With r2SCAN ΔSCF on r2SCAN+rVV10 geometries, we obtain for a Si atom (in H4Si2; bonded to 2 H and Si, and to N of the surface; one of 2 alike) of reacted Si2H6 (split into H4Si2 (on N) and 2 × H (on Al)) on clean AlN(10-10) (coverage = 1.08/nm2) (remark: its lab check passed, but had no case like this; other products may be lower) a core-level Si 2p3/2 binding energy (from the vacuum level of the adsorbate-free surface, calibrated to one measured line) of 106.17 eV. Calculations on a surface Si atom (bonded to 3 O, and to Cl of the adsorbate; 0.6 Å below the adsorbate-free surface's top heavy atom) beside the adsorbed product of the step HfCl4 → HfCl3* + Cl* on bare α-quartz SiO2(0001), closed by siloxane bridges (coverage 0.70 per nm²) with r2SCAN ΔSCF on r2SCAN+rVV10 geometries (remark: its lab check passed, but had no case like this; the product may have lower forms) yield a core-level Si 2p3/2 binding energy (from the vacuum level of the adsorbate-free surface, calibrated to one measured line) of 108.99 eV, a core-level Si 2p3/2 binding-energy shift (relative to the substrate's own line) of 0.00 eV, an initial-state part of the Si 2p3/2 shift (relative to the substrate's own line) of 0.22 eV and a final-state (screening) part of the Si 2p3/2 shift (relative to the substrate's own line) of -0.22 eV. Calculations on a surface Si atom (bonded to 2 Si and 4 Ti, and to Si of the adsorbate; 0.1 Å above the adsorbate-free surface's top heavy atom; one of 2 alike) beside intact adsorbed SiH3 on clean (001)-oriented C54 TiSi2 surface (coverage = 0.64/nm2) with r2SCAN ΔSCF on r2SCAN+rVV10 geometries (remark: its lab check passed, but had no case like this; the thin slab distorts; the surface is metastable, as it has a lower form) yield a core-level Si 2p3/2 binding energy (from the Fermi level, calibrated to one measured line) of 99.18 eV, a core-level Si 2p3/2 binding-energy shift (relative to the substrate's own line) of 0.21 eV, an initial-state part of the Si 2p3/2 shift (relative to the substrate's own line) of 0.26 eV and a final-state (screening) part of the Si 2p3/2 shift (relative to the substrate's own line) of -0.05 eV. Calculations on a surface Si atom (bonded to 4 N, and to N of the adsorbate; 1.5 Å below the adsorbate-free surface's top heavy atom) beside intact adsorbed aniline on amorphous Si3N4 with 4.3 F and 4.3 NH per nm² (coverage 0.86 per nm²) with PBEsol ΔSCF on r2SCAN+rVV10 geometries (remark: its lab check passed, but had no case like this; one small patch, and a learned potential made the glass; the surface is metastable, as it has a lower form) yield a core-level Si 2p3/2 binding energy (from the vacuum level of the adsorbate-free surface, calibrated to one measured line) of 106.86 eV and a core-level Si 2p3/2 binding-energy shift (relative to the substrate's own line) of 0.00 eV. With PBEsol ΔSCF on r2SCAN+rVV10 geometries, we obtain for a Si atom (in C4H13N2Si; bonded to H and 2 N, and to O of the surface) of the adsorbed product of the step SiH(NMe2)3 → SiH(NMe2)2* + NMe2* on bare (-111) surface of monoclinic HfO2 (coverage = 0.76/nm2) (remark: its lab check passed, but had no case like this; the product may have lower forms) a core-level Si 2p3/2 binding energy (from the vacuum level of the adsorbate-free surface, calibrated to one measured line) of 107.40 eV. With r2SCAN ΔSCF on r2SCAN+rVV10 geometries, we obtain for a surface Si atom (bonded to H and 2 Si, and to C of the adsorbate; 1.6 Å below the adsorbate-free surface's top heavy atom) beside reacted C2H4 (inserted into a surface Si-Si bond) on (2×1)-reconstructed Si(100) surface with one Si–NH2 and one Si–H per dimer, all Si–NH2 on the same side of the row (coverage = 0.85/nm2) (remark: other products may be lower) a core-level Si 2p3/2 binding energy (from the vacuum level of the adsorbate-free surface, calibrated to one measured line) of 103.76 eV, a core-level Si 2p3/2 binding-energy shift (relative to the substrate's own line) of 0.51 eV, an initial-state part of the Si 2p3/2 shift (relative to the substrate's own line) of 0.03 eV and a final-state (screening) part of the Si 2p3/2 shift (relative to the substrate's own line) of 0.48 eV. Calculations on a surface Si atom (bonded to Si and Ge, and to F and N of the adsorbate; 0.4 Å below the adsorbate-free surface's top heavy atom) beside reacted NF3 (split into FN (on Ge and Si), F (on Si) and F (on Ge)) on bare Si0.5Ge0.5(100), with buckled dimers (p(2×2)) (coverage 0.82 per nm²) with PBEsol ΔSCF on r2SCAN+rVV10 geometries (remark: one random arrangement of the alloy; other products may be lower) yield a core-level Si 2p3/2 binding energy (from the vacuum level of the adsorbate-free surface, calibrated to one measured line) of 105.43 eV and a core-level Si 2p3/2 binding-energy shift (relative to the substrate's own line) of 1.14 eV. Calculations on a Si atom (bonded to 2 H and 2 N, and to 2 Cu of the surface) of intact adsorbed SiH2(NEt2)2 on clean (111) surface of copper (coverage = 0.67/nm2) with PBEsol ΔSCF on r2SCAN+rVV10 geometries (remark: its lab check passed, but had no case like this) yield a core-level Si 2p3/2 binding energy (from the Fermi level, calibrated to one measured line) of 100.70 eV. Calculations on a Si atom (in C2H7NSi; bonded to H and N, and to 2 O of the surface) of the adsorbed product of the step O-H* + O-SiH(NMe2)2* → (O)2SiH(NMe2)* + HNMe2 (earlier: SiH(NMe2)3 binds at O-H and loses NMe2 as HNMe2) on non-crystalline InGaZnO4 carrying 6.9 OH per nm² of surface (coverage = 0.86/nm2) with r2SCAN ΔSCF on r2SCAN+rVV10 geometries (remark: its lab check passed, but had no case like this; one small patch, and a learned potential made the glass; the surface is metastable, as it has a lower form; the product may have lower forms) yield a core-level Si 2p3/2 binding energy (from the vacuum level of the adsorbate-free surface, calibrated to one measured line) of 105.96 eV. Calculations on a Si atom (in SiH2; bonded to 2 H, and to N of the surface) of reacted SiH3Cl (split into SiH2 (on N and Ta), H (on Ta) and Cl (on Ta)) on adsorbate-free cubic-phase TaN(100) with structural distortion (coverage = 0.65/nm2) with PBEsol ΔSCF on r2SCAN+rVV10 geometries (remark: its lab check passed, but had no case like this; the thin slab distorts; the surface is metastable, as it has a lower form; the slab is probably too thin, so it may be 0.4 eV off; other products may be lower) yield a core-level Si 2p3/2 binding energy (from the Fermi level, calibrated to one measured line) of 100.58 eV. With RPBE ΔSCF on r2SCAN+rVV10 geometries, we obtain for a Si atom (bonded to H, and to 3 W of the surface) of intact adsorbed SiH4 on clean (110) surface of tungsten (coverage = 0.88/nm2) (remark: its lab check passed, but had no case like this; partly dissociated, with a bond stretched by over 18%; at best metastable, as a reacted form is lower) a core-level Si 2p3/2 binding energy (from the Fermi level, calibrated to one measured line) of 100.21 eV.